Simulation summary

GFN1-xTB (tight binding) gives silicon carbide [R-3m] (-1.6% strain applied along the [11-20] axis) an energy relative to the unstrained structure of 3.130 meV per atom and an applied uniaxial stress (σ > 0 for tension) of -5.388 GPa.
PET-OMAD-S (machine-learned potential) predicts that CaF2-type platinum dialuminide (+1% equibiaxial strain in (001)) has an energy relative to the unstrained structure of 1.771 meV per atom and an avg. in-plane stress (+ = tension) of 1.651 GPa.
EAM (force field) gives Co2Fe [R3m] (-3% equibiaxial strain in (10-10)) (remark: doubtful) an energy relative to the unstrained structure of -60.61 meV per atom and an avg. in-plane stress (+ = tension) of -8.119 GPa.
PET-OMat-S (machine-learned potential) predicts that Pd3Ti3GeSi2 [P-62m] (-1.2% equibiaxial strain in (0001)) has an energy relative to the unstrained structure of 2.488 meV per atom and an avg. in-plane stress (+ = tension) of -2.343 GPa.
DFT (r2SCAN) predicts that a nanosheet of tin(IV) sulfide (biaxially strained in plane by +3%) has an energy relative to the unstrained structure of 19.72 meV per atom and an average in-plane stress σ_2D (+ tensile, − compressive) of 2.578 N/m.
r2SCAN+rVV10 predicts that Pb3S2Te [I4/mmm] (-1.5% strain applied along the [001] axis) has an energy relative to the unstrained structure of 2.869 meV per atom and an applied uniaxial stress (σ > 0 for tension) of -2.179 GPa.
CHGNet 0.3.0 (machine-learned potential) predicts that Hf3ZrO8 [P-42m] (+2.4% biaxial strain in the (001) plane) has an energy relative to the unstrained structure of 19.57 meV per atom and an avg. in-plane stress (+ = tension) of 11.17 GPa.
PBE+D3(BJ) predicts that ordered Sn0.5Si0.5C [P63mc] (-0.8% equibiaxial strain in (0001)) has an energy relative to the unstrained structure of 2.112 meV per atom and an avg. in-plane stress (+ = tension) of -3.279 GPa.
GFN1-xTB (tight binding) gives ordered AlP0.5As0.5 [P3m1] (+1% strain applied along the [11-20] axis) an energy relative to the unstrained structure of 0.589 meV per atom and an applied uniaxial stress (σ > 0 for tension) of 0.870 GPa.
DFT-PBE gives GeSi2O6 [C2] (-2.25% biaxial strain in the (100) plane) an energy relative to the unstrained structure of 4.095 meV per atom and an avg. in-plane stress (+ = tension) of -1.970 GPa.
MACE-MPA-0 (machine-learned potential) predicts that Ga2InScO6 [R3] (+0.8% equibiaxial strain in (0001)) has an energy relative to the unstrained structure of 1.577 meV per atom and an avg. in-plane stress (+ = tension) of 2.792 GPa.
PET-OMat-S (machine-learned potential) predicts that SnAu2InAg [P3m1] (-1.2% equibiaxial strain in (10-10)) has an energy relative to the unstrained structure of 0.175 meV per atom and an avg. in-plane stress (+ = tension) of -0.100 GPa.